DFT results

Br₂ on Ru(0001)-(1×1)-H with H in fcc hollow sites, molecularly adsorbed at 0.99 per nm²
functional: r²SCAN+rVV10
remark: not checked against measurements; at best metastable, as a reacted form is lower in r2SCAN+rVV10
adsorbate binding energy Eb (more negative = stronger binding): -0.44 eV